Simulation summary

| Crystal | Space group | Method | Maximum longitudinal piezoelectric stress coefficient [C m⁻²] | Maximum longitudinal piezoelectric coefficient d_33* [pC/N] | Largest shear piezoelectric modulus d [pC/N] | Magnitude of the hydrostatic piezoelectric coefficient d_h [pC/N] | Maximum longitudinal piezoelectric voltage coefficient [mV m/N] | Largest electromechanical coupling k_t² [%] |
|---|---|---|---|---|---|---|---|---|
| Ag₂SnSe₂S | Cmc2₁ | r²SCAN+rVV10 and r²SCAN | 0.20 | 7.5 | 15.9 | 3.6 | 70.4 | 0.7 |